According to r2SCAN+rVV10, ZnGaSnSb3 in I-42d has a magnetic moment of 0.0 μB/atom.
According to r2SCAN+rVV10, LaCu₂Sb₂ in P4/nmm, #129 has a magnetic moment of 0.0 μB/atom.